First-principles data

SiO2(101) (α-cristobalite, 4.9 single silanols/nm²), band of the antisymmetric Si-O stretch of O bonded to Mg and two Si (mixed with the bend of OH bonded to Si; 2 modes per cell) at the reacting site before the step Mg-O-H* + Hf(NMe2)4 → Mg-O-Hf(NMe2)3* + HNMe2 (earlier: MgCp2 binds at O-H and loses Cp as CpH, then H2O replaces the grafted group's Cp with OH, releasing CpH), cell area 1.6 nm²; rev-vdW-DF2 (remark: other bonds also changed, which the equation doesn't show); mean bond length ⟨r⟩ of the stretching bonds 1.672 Å
β-Si3N4(0001) with 6.0 NH2 and 6.0 NH per nm² after 6.0 NH2 per nm² were exchanged for Cl, one impact of a neutral 25 eV Ar atom, incident along the surface normal, aim point 0.1 Å from the topmost Si, trajectory 1.00 Å from Cl (1.7 Å above the top) and 0.10 Å from Si (0.1 Å below the top), T = 0 K, depth measured down from the topmost host atom (negative above); r2SCAN molecular dynamics (remark: one trajectory, not a mean); kinetic energy of the target slab 255 fs into the simulation 5.97 eV; kinetic energy of the target slab 416.4 fs into the simulation 3.48 eV
pristine (001) facet of C54-type TiSi2, surface Ti atom (bonded to 8 Si, and to S of the adsorbate; 0.1 Å below the adsorbate-free surface's top heavy atom) beside reacted SF4 (split into S (on Si and Ti), 3 × F (on Ti) and F (on Si and Ti)), adsorption density 0.64 nm⁻²; r2SCAN+rVV10 (remark: the thin slab distorts; the surface is metastable, as it has a lower form; other products may be lower); length of the shortest titanium–silicon bond 2.53 Å; longest Ti–Si bond length 3.05 Å; Ti(surface)-S(adsorbate) bond distance 2.50 Å
the aqueous cleavage of the Si-N bond of Si(OSiH3)3-NHSiH3 (a cluster model of silicon oxynitride) by HF2⁻ with NH4⁺, 3 further explicit waters, etchant at 1 mol/L, its parts already together, associative path; ωB97M-V/C-PCM//B3LYP-D4 (remark: this method missed its lab check); free energy of the pre-reaction complex with respect to the isolated reactants at 25 °C 37.4 kJ/mol; free energy of TS1 (Si–F formation with H transfer) relative to the isolated reactants at 25 °C 61.3 kJ/mol; free energy of intermediate 1 (adduct) at 25 °C with respect to the separated reactants 36.6 kJ/mol; ΔG of TS2 vs. separated reactants (H transfer, 25 °C) 59.0 kJ/mol; free energy of intermediate 2 (an adduct) with respect to the isolated reactants at 25 °C 21.5 kJ/mol; Gibbs energy ΔG of the Si–N bond-breaking transition state TS3 at 25 °C referenced to infinitely separated reactants 33.2 kJ/mol
tungsten (W) [Im-3m, no. 229], W-site Ru at an edge dislocation with b ∥ ⟨100⟩, b = ⟨100⟩, line direction ⟨011⟩, slip plane (011), defect spacing of 8.9 Å along the line; PBEsol (remark: the same calculation in r2SCAN missed its lab check); defect–dislocation binding energy, positive for attraction 1.61 eV
adsorbed N atom on the bare (100) surface of TiC, 0.82/nm² coverage; r2SCAN+rVV10 (remark: a bond of the surface opens); adsorption-induced deformation energy of the surface 1.94 eV; interaction energy of the deformed adsorbate and surface -7.02 eV; nonlocal vdW term of the adsorption energy -0.07 eV; zero-point energy change upon adsorption (ΔZPE) 0.11 eV; maximum harmonic frequency of the adsorbate 1739 cm⁻¹
Au [Fm-3m], Os migration by the vacancy mechanism, on Au's site, paired with a vacancy of Au; optB86b-vdW on r2SCAN geometries (remark: not checked against measurements); maximum saddle-point energy of the dopant-moving jumps, with the lowest dopant–vacancy pair as zero 1.65 eV
formation of a CH3C(CH2)(CH3)N ligand from surface-bound Mo((CH3)3CN)2(N(CH3)2)2 with loss of H*, giving Mo(CH3C(CH2)(CH3)N)((CH3)3CN)(N(CH3)2)2* on Mo(110) with a 14.3 Al/nm² precoverage, surface cell area 1.75 nm²; rev-vdW-DF2; length of the breaking C-H bond in the transition state 1.49 Å; magnitude of the TS imaginary frequency with the slab atoms held fixed 1266 cm⁻¹; net QTAIM charge on the adsorbate in the transition state -3.05 e; ZPE(TS) − ZPE(reactant state) -0.20 eV
wurtzite GaN [P63mc], interstitial Rh, charge 0, spin 1/2, about C1 symmetry, nucleus: Ga with 4 N at 1.91 to 1.95 Å, 4.16 Å from the atom with the most spin; PBEsol on HSE06 geometries (remark: the isotropic part lacks core polarization); isotropic hyperfine parameter a(⁶⁹Ga) 67.7 MHz; Ga-69 dipolar hyperfine constant A_dip (A∥ = A_iso + 2A_dip) 5.27 MHz
monoclinic ZrO2 [P21/c], N on O's site next to Y on Zr's site, charge +4, at a 3-fold site of O, C1 symmetry, atom: the defect's N, with 2 O, 2 Zr and 1 Y as neighbours; r2SCAN (remark: the structure may be metastable in r2SCAN); Einstein frequency along the stiffest axis (all other atoms fixed) 1057 cm⁻¹; second-highest vibrational wavenumber from the single-atom partial Hessian (all other atoms frozen) 991 cm⁻¹; Einstein wavenumber along the softest principal axis (all other atoms fixed) 447 cm⁻¹
RuH2(PF3)2* → RuH2(PF3)* + PF3* on Al/Ru-terminated RuAl(110); rev-vdW-DF2 (remark: this method missed its lab check; a bond is so stretched that an adsorbate may be little more than its pieces; a ligand is bound by another atom than usual); transition-state energy relative to the adsorbed reactant 0.03 eV
interstitial H near the interface of orthorhombic HfO2(100) on amorphous SiO2, 6.1 Å into the orthorhombic HfO2 from interface 2, bonded to 1 O at charge +1, bonded to 2 Hf at charge -1, Fermi level at the VBM of orthorhombic HfO2, against H2 molecules; HISS (remark: one site in one model; the H stays a proton, with its electrons on the stack's own atoms; not checked against measurements); formation energy of the defect with charge q = 0 2.97 eV
gas-phase dissociation Co(CO)2(NO)(SMe2) → Co(CO)2(NO) + Me2S; ωB97M-V//ωB97X-D3(BJ) (remark: not checked against measurements; spin-contaminated); bond dissociation energy at 0 K 1.05 eV
2H-molybdenum disulfide, carbon-vacancy pair (C_S–V_S), 2H polytype, at the measured lattice, charge -1, Cs but nearly C3v symmetry, local vibrational mode: the 2nd highest of 3; r2SCAN; KE(defect C)/KE(mode) 0.93; kinetic energy distribution (KED) fraction for one molybdenum atom 1.96 Å from the defect's carbon 0.05; angle of the mode eigenvector to the crystallographic c axis at the defect's carbon atom 87 deg
amorphous gallium zinc oxide with an atomic Ga:Zn ratio of 1:1, O atom (bonded to 1 Ga and 3 Zn; 3.19 Å from the defect) at an O vacancy (charge +2; the missing O was bonded to 2 Ga and 1 Zn; nearest metals Ga at 2.0 Å, Ga at 2.4 Å, Zn at 2.7 Å, Ga at 3.5 Å and Ga at 3.7 Å); r2SCAN (remark: such values missed their lab check; a learned potential made the glass); nuclear quadrupole coupling constant C_Q of ¹⁷O 3.51 MHz; η (EFG) 0.52
SnF4 (001), reaction Sn(NH2)3* + F* + NH3(g) → Sn(NH2)4* + HF(g) at a top Sn atom (originally bonded to 6 F), 1.65 nm² surface cell; rev-vdW-DF2//r2SCAN+rVV10 (remark: not checked against measurements; a state may be metastable); energy of reaction for ligand uptake -0.02 eV
silicon-doped BP (F-43m) with a dopant concentration of 6.7×10²⁰ atoms/cm³ (1.56% of the phosphorus replaced), periodically repeated neutral dopants, lattice constants fixed at the undoped r2SCAN values, no SOC; r2SCAN (remark: not checked against measurements); doped-to-undoped band velocity ratio at the Fermi surface, corrected for supercell band folding 0.95; spectral weight of the band crossing EF after unfolding 89 %; silicon admixture in the band at the Fermi energy 3.2 %; contribution of the replaced host atom to the band at the Fermi surface before doping 0.9 %
amorphous Al2O3 with an amorphous ZrO2 overlayer, O atom (bonded to 1 Al at 1.76 Å and 2 Zr at 2.00 to 2.39 Å; 2.1 Å from the defect's centre; 0.4 Å into the amorphous ZrO2 from the interface) at an O vacancy (charge +1; spin moment 1 μB; 0.5 Å into the amorphous Al2O3 from the interface) in a stack; PBEsol ΔSCF on HSE06 geometries (remark: atoms' shifts narrowly missed their lab check; one small model of the interface; the mean of any spin-split line); O 1s chemical shift from the average binding energy in the bulk-like region of the amorphous ZrO2 in the absence of the defect 0.78 eV
Si2Cl6 on Co/Si-terminated CoSi(100) with preadsorbed Cp (1.9 nm⁻²), surface cell area 1.56 nm²; rev-vdW-DF2; total net Bader charge summed over the adsorbate atoms -0.76 e; change in work function due to adsorption 0.63 eV; maximum harmonic vibrational wavenumber of the adsorbate 557 cm⁻¹
C-type yttrium oxide, vacancy-hydrogen pair (V_Y–H_i), charge -2, C1 symmetry, local vibrational mode: the 2nd highest of 3 found about its light atoms, a bend or wag of H across its bond to O; HSE06 at r2SCAN's lattice; harmonic vibrational wavenumber 844 cm⁻¹
a-In–Ga–Zn–O with cation ratio In:Ga:Zn = 3:2:1, O atom (bonded to 2 In and 2 Ga; 2.96 Å from the defect) at an O vacancy holding one H (charge +1; as H on metal; the missing O was bonded to 1 In, 1 Ga and 1 Zn; nearest metals Ga at 1.7 Å, In at 2.0 Å, Zn at 3.2 Å, Ga at 3.2 Å and In at 3.7 Å); HSE06 on r2SCAN geometries (remark: such values missed their lab check; a learned potential made the glass; includes a lasting rearrangement of the glass); nuclear quadrupole coupling constant C_Q of ¹⁷O -3.17 MHz
anatase-phase TiO2 (space group I41/amd) with 0.781% of the O atoms replaced by H (4.6×10²⁰ cm⁻³), periodically repeated neutral dopants, lattice constants fixed at the undoped r2SCAN values, no SOC; r2SCAN (remark: the same calculation in HSE06 missed its lab check); calculated band-gap change ΔEg for jellium electron doping of the pure host to the same carrier concentration 0.021 eV; Drude effective mass of the pure host with as many conduction electrons on a homogeneous positive background 0.773 m₀; bare free-carrier plasmon energy of the impurity-free host with the same number of added electrons in jellium 0.903 eV
Si2N2O layer on the (001) surface of silicon, O atom (bonded to 2 Si at 1.60 to 1.62 Å with an angle of 116°; 2.6 Å from the defect's centre; 4.1 Å into the amorphous Si2N2O from the other interface) at a Si dangling bond (backed by two N and one O) with added OH (charge 0; 3.9 Å into the amorphous Si2N2O from the interface) in a stack; HSE06 ΔSCF (remark: atoms' shifts narrowly missed their lab check; one small model of the interface); XPS binding-energy shift of O 1s from the same atom's defect-free value 0.39 eV
monoclinic hafnium oxide [P21/c, no. 14], calcium-titanium pair (Ca_Hf–Ti_Hf), charge -1, spin 1/2, about C1 symmetry, nucleus: Ti with 6 O at 1.84 to 2.16 Å, part of the defect, 2.78 Å from the atom with the most spin; HSE06 (remark: not checked against measurements; this charge is never the stable one); nuclear quadrupole coupling constant CQ of ⁴⁷Ti -19.9 MHz; quadrupole asymmetry parameter 0.55